Simulation summary

r²SCAN+rVV10 predicts that LiCuHg2Br6 (P1) has an average Bader charge of Li of 0.91 e, an average Bader charge of Cu of 0.59 e, an average Bader charge of Hg of 0.71 e and an average Bader charge of Br of -0.49 e.